Crystal  Symmetry  Theory  Average DOS within approximately ±0.4 eV of the Fermi level [states/eV per atom]
PtInF6  P-1  DFT-LDA  0.338